bixbyite-structure In₂O₃(111) fluorinated to 3.4 F per nm², ligand transfer F* + SiBr4 → Br* + SiFBr3, which hands Br to a top In atom (originally bonded to 3 O and 3 F), surface unit cell of 1.78 nm² by r2SCAN+rVV10 (remark: the reagent may bind far more strongly at the surface's O) => zero-point energy correction to the activation barrier, relative to the adsorbed state -0.02 eV, ZPE correction to the adsorption energy before reaction 0.03 eV
cubic W (Pm3̄n, #223), Re impurity by PBEsol on r2SCAN geometries (remark: the same calculation in r2SCAN missed its lab check on differences between solutes) => equilibrium activation enthalpy of vacancy-assisted diffusion, with its most stable site as the zero of energy 6.74 eV
Ir(111) (clean surface), ordered monolayer of the alkyne C6H10 (R-C≡CH → RCC* + ½ H2, R = butyl), molecules packed at 5.24 per nm², 1 to a cell by rev-vdW-DF2 (remark: not checked against measurements; a thicker slab probably binds a little more strongly) => reaction energy per molecule relative to the uncoated surface and gas-phase molecules (negative = favorable) -1.72 eV, reaction energy per unit area relative to the uncoated surface and gas-phase molecules (negative = favorable) -9.0 eV/nm²
Ta2Si (I4/mcm), free-standing 1.16 nm thick (110) film, 11 atomic layers, both faces Ta-terminated and cut 0.75 Å above the next Si layer, 300 K, current along [001] by PBEsol + non-self-consistent spin-orbit coupling on rescaled r2SCAN geometries (remark: not checked against measurements) => ballistic Landauer conductance per unit width at μ − EF = -0.2 eV 7.55 G₀/nm, ballistic Landauer conductance per unit width at μ − EF = -0.1 eV 8.71 G₀/nm, ballistic Landauer conductance per unit width at μ − EF = +0.1 eV 8.01 G₀/nm, ballistic Landauer conductance per unit width at μ − EF = +0.2 eV 7.21 G₀/nm
TiSi2 (Cmcm), interstitial P, P takes a site of Si and pushes that atom out, under 1 bar of P2, if no compound forms by PBEsol on rescaled r2SCAN geometries (remark: not checked against measurements; the lowest interstitial has a host atom off its site, which may take a high barrier to reach; in the undisturbed crystal it would dissolve less, bind to vacancies more strongly and perhaps move faster) => common logarithm of the equilibrium P-to-host atom ratio in solid solution at 100 °C -48.3, common logarithm of the equilibrium P-to-host atom ratio in solid solution at 400 °C -28.8, common logarithm of the equilibrium P-to-host atom ratio in solid solution at 800 °C -19.6
(100) germanium substrate, originally bare with buckled dimers in a p(2×2) pattern, that has taken up 3.1 × 10¹⁴ Cl atoms cm⁻², recoil ejection of Cl from the surface, outermost Cl coordinated to 1 Ge of the surface, one run after a 4.041 eV kick straight out along the normal, lateral cell area 1.28 nm², 0 K by r2SCAN molecular dynamics => restoring force on the chlorine atom at t = 13.14 fs 2.30 eV/Å, restoring force on the chlorine atom at t = 25 fs 1.96 eV/Å, restoring force on the chlorine atom at t = 42.73 fs 1.38 eV/Å, restoring force on the chlorine atom at t = 65.66 fs 0.65 eV/Å, restoring force on the chlorine atom at t = 92.35 fs 0.26 eV/Å
the aqueous equilibrium [Ru(CH2N5)(H2O)5]⁺ + CH2N5⁻ ⇌ [Ru(CH2N5)2(H2O)4] + H2O, ligand, in any protonation state: 5-aminotetrazolate by LC-ωPBE-D3(BJ)/SMD//B3LYP-D4 with no outer waters (remark: the same calculation in ωB97M-V/SMD missed its lab check; the method's mean absolute error on like measurements is 10.4 log units) => log10 K_assoc at T = 25 °C 11.0
bare monoclinic ZrO2(-111), band of the C-H stretch of CH3 bonded to N (the lower in wavenumber of 2 such; one mode per cell) at the reacting site after the step SiMe3(NMe2) → SiMe3* + NMe2*, 1.3 nm² cell by r2SCAN+rVV10 (remark: such values missed their lab check in r2SCAN+rVV10; the product may have lower forms) => wave number (harmonic) 2765 1/cm, Morse-corrected vibrational frequency 2633 1/cm, harmonic wavenumber ν̃ of the deuterated analogue (D instead of H) 2014 1/cm
4H-SiC (P6₃mc, #186), Si-on-C antisite neighboring a C vacancy (Si_C–V_C), h and k C sites, moment 1 μB for q = +1 and 0 μB for q = 0, metastable structure for q = +1 by DD-r2SCAN (remark: from an extrapolated curve; such barriers missed their lab check, and real ones can be far lower) => Eb,p (classical, CC diagram, q = 0 before capture) 0.65 eV
Ru at the Σ17 (410)[001] symmetric tilt grain boundary in fcc Cu, substituting for Cu, 1.26 solute atoms per nm² by DFT (PBEsol) (remark: the functionals differ on the solute's moment) => moment on the Ru solute atom 0.00 μ_B
near-surface diffusion of N away from the bulk in Ni/Si-terminated NiSi(010), cell axes with b < a < c, weakest-bound atom of 5.2 N/nm² adsorbed (3 per cell), the other adatoms kept on the surface, from the most stable site 2.15–4.3 Å below the surface to the most stable site within the top 2.15 Å by RPBE on rescaled rev-vdW-DF2 geometries (remark: not checked against measurements; not the effective barrier, as the route passes a lower minimum that would trap the atom) => ETS − EIS without zero-point energy 1.00 eV
a-GaZnO (Ga:Zn = 2:1), Ga atom (bonded to 4 O at 1.83 to 1.87 Å) (the 3rd highest in coupling of 3 such), pristine structure from quench run 6 by r2SCAN meta-GGA (remark: such values missed their lab check; a learned potential made the glass) => ⁷¹Ga NMR quadrupolar coupling parameter C_Q -11.7 MHz, EFG asymmetry parameter η 0.64
surface step CH₂CCHNCH* → CH₂CCHN* + CH* on aluminum/copper-terminated θ-CuAl₂(101) by r2SCAN+rVV10//rev-vdW-DF2 (remark: not checked against measurements; the surface itself rearranges) => reaction energy for separately adsorbed reactants and products -0.26 eV
cubic Sc2O3 (Ia-3), Mg on Sc's site next to N on O's site, charge +1, C1 symmetry by r2SCAN meta-GGA => N–O bond length at the defect 1.406 Å, mean separation of the defect's magnesium atom from 4 neighbouring oxygen atoms 2.048 Å, net integrated spin magnetization 1 μ_B
bare θ-TaN(0001), ending in Ta, Cl atom (in Cl2Mo; bonded to Mo) of reacted MoCl5 (split into Cl2Mo (on Ta) and 3 × Cl (on Ta)), adsorption density 1.12 nm⁻² by PBEsol ΔSCF on r2SCAN+rVV10 geometries (remark: its lab check passed, but had no case like this; the surface is metastable, as it has a lower form; other products may be lower) => Cl 2p3/2 binding energy (referenced to the Fermi level, calibrated to one measured line) 198.00 eV
gaseous IrF3Cl, name: chlorotrifluoroiridium by binary-encounter-Bethe (BEB) theory on G0W0 levels//ωB97X-D3(BJ) (remark: not checked against measurements) => maximum total electron ionization cross section σ_max 11.5 Å², incident electron energy at maximum ionization cross section 97 eV